DFT results

triclinic Zr5N2 in P-1, triclinic | r2SCAN+SOC | electronic density of states near the Fermi level (within about 0.4 eV): 0.635 states/eV per atom